## ThPaPt2P2 in P-6m2
DFT (PBEsol) results
phonon-limited resistivity along the most conductive direction at room temperature: 124.07 micro-ohm cm
ρ_max/ρ_min over crystal directions: 1.35
phonon-limited electrical resistivity at 77 K from the Ziman formula: 30.47 micro-ohm cm
temperature coefficient of the phonon-limited resistivity at room temperature: 0.35 % per K
electron momentum relaxation time at room temperature (Drude model): 6.4 fs
unscreened plasma energy ħω_p calculated with the PBEsol functional: 2.26 eV